Computed values

DFT-HSE06 predicts that Sc2FeAlC in #123 (under 12 GPa pressure) has a D(E) averaged from about 0.2 eV below to about 0.2 eV above E_F of 0.293 states/eV per atom. DFT-PBEsol predicts that L10 NbIr (uniaxial [001] strain of -1%) has a R at 589 nm of 55.40 %, a refractive index at 193 nm of 1.196 and an optical constant k at λ = 193 nm of 2.633.